DFT results

According to DFT-HSE06, Ru9MoTi2 (P-3m1, trigonal) (remark: without LO-TO splitting) has a highest Γ-point phonon frequency of 229 cm^-1.